Formula & Space group & System & Functional & Average DOS within approximately ±0.4 eV of the Fermi level [states/eV per atom] \\
\hline
NbWCN & P3m1 & biaxial ε_∥ = +2.4%, (0001) plane & WC & 0.411 \\